Simulation summary

wolframite-type zinc tungstate, (001) face, 7.4 Å film / GGA-PBEsol / mean distance to the closest neighbouring atom 1.857 Å / z_max − z_min of the slab's atomic positions 6.769 Å / shortest interatomic distance 1.772 Å